Calculated properties

| crystal | case | theory | remark | thermochemical threshold energy at 0 K [eV] |
|---|---|---|---|---|
| the gas-phase dissociative ionization e⁻ + IrOCl → IrO⁺ + Cl + 2 e⁻ | - | ωB97M-V//ωB97X-D3(BJ) | not checked against measurements | 13.36 |
| gas-phase ion-pair formation e⁻ + Hf(MeCp) → Hf⁺ + MeCp⁻ + e⁻ | - | B2GP-PLYP-D3(BJ)//ωB97X-D3(BJ) | not checked against measurements; spin-contaminated; an atom's spin-orbit lowering may be too small | 9.11 |
| gas-phase electron-impact dissociative ionization SnH₃(SiH₃) + e⁻ → H⁺ + SnH₂(SiH₃) + 2e⁻ | - | r²SCAN-D4//ωB97X-D3(BJ) | not checked against measurements | 16.63 |
| the gas-phase dissociative electron attachment e⁻ + TaCl4(NC4H8) → TaCl3(NC4H8) + Cl⁻ | ligand: pyrrolidino | ωB97M-V//ωB97X-D3(BJ) | not checked against measurements | 0.25 |
| the gas-phase ion-pair formation e⁻ + RuCpH → RuH⁺ + Cp⁻ + e⁻ | - | r²SCAN-D4//ωB97X-D3(BJ) | not checked against measurements; a ground state's spin is unsure | 10.30 |
| the gas-phase ion-pair formation e⁻ + Hf(NMe2)2(OMe) → Hf(NMe2)(OMe)⁺ + NMe2⁻ + e⁻ | - | r²SCAN-D4//ωB97X-D3(BJ) | not checked against measurements | 9.07 |
| dissociation of an isolated PtOF₂ molecule into PtF₂ and O⁻ upon capture of a free electron | - | PBE0-D3(BJ)//ωB97X-D3(BJ) | not checked against measurements | 1.11 |
| gas-phase dissociative ionization e⁻ + NiCp → Ni⁺ + Cp + 2 e⁻ | - | CCSD(T)//ωB97X-D3(BJ) | not checked against measurements | 10.86 |
| reaction SnF₂I(g) + e⁻ → SnF₂⁺(g) + I⁻(g) + e⁻ | - | PBE0-D3(BJ)//ωB97X-D3(BJ) | not checked against measurements | 8.65 |
| gas-phase dissociative electron attachment e⁻ + Zn(SMe)2 → Zn(SMe)⁻ + SMe | - | B2GP-PLYP-D3(BJ)//ωB97X-D3(BJ) | not checked against measurements | 1.62 |
| gas-phase dissociative ionization e⁻ + SiF(NHMe) → SiF + NHMe⁺ (rearranged) + 2 e⁻ | - | PBE0-D3(BJ)//ωB97X-D3(BJ) | not checked against measurements | 10.35 |
| dissociation of an isolated SnCl₂(CO) molecule into SnCl(CO) and Cl⁻ upon capture of a free electron | - | ωB97M-V//ωB97X-D3(BJ) | not checked against measurements | 0.35 |
| H atom elimination from HONO upon gas-phase electron capture to leave the NO₂⁻ anion | parent molecule: nitrous acid | CCSD(T)//ωB97X-D3(BJ) | not checked against measurements | 1.08 |
| gas-phase ion-pair formation e⁻ + AlH(iPr) → Al(iPr)⁺ + H⁻ + e⁻ | - | PBE0-D3(BJ)//ωB97X-D3(BJ) | not checked against measurements | 8.52 |
| gas-phase dissociative ionization e⁻ + pyrazole → C3H3N2 (SMILES C1=C[N]N=C1) + H⁺ + 2 e⁻ | - | CCSD(T)//ωB97X-D3(BJ) | - | 18.22 |
| reaction (COF)₂(g) + e⁻ → OCFCO⁺(g) + F(g) + 2e⁻ | parent molecule: oxalyl fluoride | B2GP-PLYP-D3(BJ)//ωB97X-D3(BJ) | this method's mean absolute error is over its lab check's limit | 13.60 |
| gas-phase dissociative electron attachment e⁻ + Mo(O)MeCl → MoMeCl + O⁻ | - | B2GP-PLYP-D3(BJ)//ωB97X-D3(BJ) | not checked against measurements | 5.50 |
| gas-phase dissociative ionization e⁻ + SnMeCl2 → SnMeCl + Cl⁺ + 2 e⁻ | - | CCSD(T)//ωB97X-D3(BJ) | not checked against measurements | 15.34 |
| the gas-phase dissociative electron attachment e⁻ + BeI2 → BeI + I⁻ | - | PBE0-D3(BJ)//ωB97X-D3(BJ) | not checked against measurements | 0.97 |
| gas-phase DI process e⁻ + Mg(OAc) → Mg + OAc⁺ + 2e⁻ accompanied by isomerization of the fragment ion | - | ωB97M-V//ωB97X-D3(BJ) | not checked against measurements | 11.07 |
| gas-phase reaction e + MoH(CO)₅ → CO⁺ + MoH(CO)₄ + 2e | - | PBE0-D3(BJ)//ωB97X-D3(BJ) | not checked against measurements | 15.52 |
| dissociative electron attachment to gas-phase Cr(OH)₂ forming OH⁻ and Cr(OH) | - | CCSD(T)//ωB97X-D3(BJ) | not checked against measurements | 2.53 |
| dissociation of an isolated TiFCl molecule into TiCl and F⁻ upon capture of a free electron | - | CCSD(T)//ωB97X-D3(BJ) | not checked against measurements | 3.21 |
| gas-phase dissociative ionization e⁻ + TeH(SMe) → Te(SMe) + H⁺ + 2 e⁻ | - | PBE0-D3(BJ)//ωB97X-D3(BJ) | not checked against measurements | 16.08 |